DFT results

Y-Ag-Pb compound YAgPb (space group P-62m) / DFT-r2SCAN / mean Bader charge (Y) 1.64 e / mean Bader charge (Ag) -0.47 e / mean Bader charge (Pb) -1.16 e
Cl6KSbTl2 (space group R3) / r2SCAN+rVV10 / hole mass (in the ab plane) 4.4 m_e / hole mass (along c) 9.7 m_e
Sc4Rh7Ge6 (scandium rhodium germanide) (space group Im-3m) / DFT-r2SCAN / absorption of a small sphere in water (400 to 700 nm) 11 μm²/μm³ / absorption of a small sphere in water (700 to 1350 nm) 3.1 μm²/μm³
ScAgSn (space group F-43m) / DFT-r2SCAN / sunlight absorbed by an opaque piece 51 % / daylight through a 10 nm film 20 % / mean interband ε2 from 800 to 2500 nm 10
Zr2RhIrAs2 (zirconium rhodium iridium arsenide) (space group Pm) / DFT-r2SCAN / elastic constant (C46) 10.3 GPa
Sr-Pd-Ag compound Sr3PdAg2 (space group Pnma) / DFT-r2SCAN / nearest neighbours (Pd–Ag) 2.79 Å / nearest neighbours (Sr–Pd) 3.13 Å
C15H13BrO5S (space group P-1) / r2SCAN+rVV10 / mean Bader charge (C) 0.15 e / mean Bader charge (H) 0.07 e / mean Bader charge (O) -1.26 e / mean Bader charge (S) 3.16 e / mean Bader charge (Br) -0.06 e
ScAu (space group P21/m) / DFT-r2SCAN / calculated band gap with spin-orbit coupling 0.00 eV; vs experiment: ScAu (CsCl type, Pm-3m): band gap = 0 eV (a metal, no gap)
Rb-Na-Ga-Bi compound Rb2NaGaBi2 (space group Ibam) / r2SCAN+rVV10 shifted to the HSE06 gap / refractive index at long wavelengths 3.22 / electronic permittivity 10.4 / refractive index at 589 nm 3.54 / birefringence at long wavelengths 0.335 / birefringence at 589 nm 1.487 / onset of direct absorption at 1 per μm 0.90 eV
Y2ZnO4 (yttrium zinc oxide) (space group Fd-3m) / DFT-r2SCAN / calculated band gap 3.2 eV
Sc-Mg-Tc compound Sc2Mg2Tc (space group I4/mmm) / DFT-r2SCAN / mean Bader charge (Sc) 1.29 e / mean Bader charge (Mg) -0.02 e / mean Bader charge (Tc) -2.53 e
2H-molybdenum diselenide (space group P63/mmc) / r2SCAN + spin-orbit coupling / valence spin splitting 0.00 meV / valence spin splitting coefficient α 0.00 eV Å / conduction spin splitting 0.00 meV / conduction spin splitting coefficient α 0.00 eV Å
TlBaPuCl6 (thallium barium plutonium chloride) (space group P-31c) / r2SCAN+rVV10 / formation energy -2.3 eV per atom
BiCl6Sb (space group P1) / r2SCAN+rVV10 / electron effective mass 0.46 electron masses
Ru-Pt-Au compound RuPt2Au (space group R-3m) / DFT-r2SCAN / states at the Fermi level 1.06 per eV per atom
BaHfS3 (space group R-3c) / DFT-r2SCAN / electron density of states mass 1.1 m_e / effective density of conduction states at 300 K 2.9e+19 per cm³ / distance to the next conduction band 0.00 eV / hole mass 1.3 m_e / hole density of states mass 3.3 m_e / effective density of valence states at 300 K 1.5e+20 per cm³